Simulation summary

Cs3IrF7 (P4/mbm) / r²SCAN / volume 21 Å³ per atom
Ca2Rh5GaGe2 (P4/mbm) / r²SCAN / colour CIELAB (L*) 78 / colour CIELAB (a*) 0.00 / colour CIELAB (b*) 10 / colour CIELAB (C*) 10